{"formula": "ZrC", "sg": "Fm-3m, no. 225", "case": "vacancy-mediated migration of Ir, C-substitutional, in a pair with V_C, rich limits at Δμ_i = 0 or zero vacancy formation energy, whichever is reached first, without other compounds", "xc": "optB86b-vdW on r2SCAN geometries", "remark": "the same calculation in r2SCAN missed its lab check; diffusion in real samples may be far faster", "activation energy of diffusion with equilibrium vacancies, Zr-rich [eV]": 2.35, "activation energy of diffusion with equilibrium vacancies, C-rich [eV]": 3.54}